DFT-PBE gives Al₃Ga₂InN₆ [P3m1, #156] (-0.8% equibiaxial strain in (101̄0)) a lowest zone-center optical phonon frequency (negative if imaginary) of 67.01 cm-1. PET-MAD-S 1.6 (machine-learned potential) gives HfO₆Pb₂Ti [Pmm2, #25] (+1% biaxial (001) strain at constant perpendicular cell length) a lowest zone-center optical phonon frequency (negative if imaginary) of -79.99 cm-1. DFT-PBEsol predicts that ordered Rb₀.₅Li₀.₅S [P3m1, #156] has a lowest zone-center optical phonon frequency (negative if imaginary) of -127.3 cm-1. revPBE gives NbRe₂ [P3̄m1, #164] a lowest zone-center optical phonon frequency (negative if imaginary) of 21.06 cm-1. In experiments on CO2 (cubic), the refractive index is 1.4 (at 589 nm, solid CO2). DFT-PBEsol predicts that CO2 [P3121] has a lowest zone-center optical phonon frequency (negative if imaginary) of 199.2 cm-1, an ε∞ (isotropic average) of 3.485, an orientationally averaged refractive index in the long-wavelength limit of 1.867 and a birefringence (ne − no) of 0.045. WC predicts that fluorite-type H₂Lu [Fm3̄m, #225] (-3% equibiaxial strain in (001)) has a lowest zone-center optical phonon frequency (negative if imaginary) of 1046 cm-1. PET-OMat-S (machine-learned potential) gives BFePd [Ima2, #46] a lowest zone-center optical phonon frequency (negative if imaginary) of -189.4 cm-1. DFT (LDA) predicts that cubic O₃W (+0.8% equibiaxial strain in (110)) (remark: doubtful) has a lowest zone-center optical phonon frequency (negative if imaginary) of -345.2 cm-1. SevenNet-l3i5 (machine-learned potential) gives Cu2Al2HfSnO8 [Imm2] a lowest zone-center optical phonon frequency (negative if imaginary) of 46.55 cm-1. GFN1-xTB (tight binding) predicts that CN₃Ti₄ [Pm3̄m, #221] (10 GPa) has a lowest zone-center optical phonon frequency (negative if imaginary) of 219.4 cm-1. PET-OMAD-S (machine-learned potential) gives Na3As-type Na₃Sb (+0.8% equibiaxial strain in (0001)) a lowest zone-center optical phonon frequency (negative if imaginary) of 44.62 cm-1. GFN1-xTB (tight binding) gives ordered AlP₀.₆As₀.₄ [R3m, #160] a lowest zone-center optical phonon frequency (negative if imaginary) of 41.19 cm-1. MACE-MPA-0 (machine-learned potential) gives Fe3Co2Pd7 [P-4m2] a lowest zone-center optical phonon frequency (negative if imaginary) of 81.89 cm-1. PET-OMAD-S (machine-learned potential) gives Hf5SiN8 [F-43m] a lowest zone-center optical phonon frequency (negative if imaginary) of 60.05 cm-1. PET-OMat-S+D3(BJ) (machine-learned potential) gives CdHgSTe [P3m1, #156] a lowest zone-center optical phonon frequency (negative if imaginary) of 12.93 cm-1. r²SCAN+D3(BJ) gives Br₂F₂Sn [Cmmm, #65] (+2.4% equibiaxial strain in (010)) a lowest zone-center optical phonon frequency (negative if imaginary) of 51.47 cm-1. In the lab, CdF2 (Fm-3m) shows an electronic permittivity of 2.4 (fluorite, 80 K) and a refractive index of 1.56 (at 589 nm, 298 K). r²SCAN+D4 gives fluorite CdF2 [Fm-3m] a lowest zone-center optical phonon frequency (negative if imaginary) of 228.2 cm-1, an ε∞ (isotropic average) of 2.648, an orientationally averaged refractive index in the long-wavelength limit of 1.627 and a birefringence (ne − no) of 0.000. DFT-PBE predicts that AlGaInN₃ [P3m1, #156] (+0.75% equibiaxial strain in (112̄0)) has a lowest zone-center optical phonon frequency (negative if imaginary) of 104.8 cm-1, an ε∞ (isotropic average) of 8.122 and an orientationally averaged refractive index in the long-wavelength limit of 2.850. optB88-vdW predicts that 1T-PtTe₂ has a lowest zone-center optical phonon frequency (negative if imaginary) of 105.3 cm-1. SevenNet-0 (machine-learned potential) predicts that Au₂BC₂Ga [P6̄m2, #187] has a lowest zone-center optical phonon frequency (negative if imaginary) of -388.0 cm-1. PET-OMAD-S (machine-learned potential) predicts that wurtzite AsIn (-3% equibiaxial strain in (0001)) has a lowest zone-center optical phonon frequency (negative if imaginary) of 36.68 cm-1. DFT-PBE gives BiO₂SSc [I4mm, #107] a lowest zone-center optical phonon frequency (negative if imaginary) of -47.49 cm-1, an ε∞ (isotropic average) of 9.323, an orientationally averaged refractive index in the long-wavelength limit of 3.053 and a birefringence (ne − no) of -0.293. As measured, Li2O3Si (Cmc21) has a refractive index of 1.587 (at 589 nm, in the basal plane). DFT (r2SCAN) predicts that Li₂O₃Si [Cmc2₁, #36] has a lowest zone-center optical phonon frequency (negative if imaginary) of 210.0 cm-1, an ε∞ (isotropic average) of 2.562 and an orientationally averaged refractive index in the long-wavelength limit of 1.601. MACE-MPA-0 (machine-learned potential) predicts that Li₂PbSi [P6₃/mmc, #194] has a lowest zone-center optical phonon frequency (negative if imaginary) of -92.50 cm-1.